Simulation summary

Compound, System, Method, Remark, Lower limit of log10 of the uptake rate on Ru(0001) over that on SiOCH (150 °C), Upper limit of log10 of the uptake rate on Ru(0001) over that on SiOCH (150 °C)
"bare Ru(0001) versus methylated amorphous SiO2 (a model of SiOCH), with 2.8 Si-CH3 and 1.4 OH per nm²", "initial uptake of bis(ethylcyclopentadienyl)ruthenium after the inhibitor butylamine (100 Pa; a full layer wherever it stays), precursor at 10 Pa", transition-state theory on optB88-vdW//r²SCAN+rVV10 (no better than guessing on published processes), "r2SCAN+rVV10 missed its lab check on sticking probabilities; first steps on ideal surfaces, not a film's selectivity; one patch of a glass that a learned potential made; the limits are for a further step that takes 1 s or no time; the slab may have a lower form; this approach missed its lab check on selectivity; uptake on Ru(0001) is rough; uptake on SiOCH may be too high", 8.4, 12.1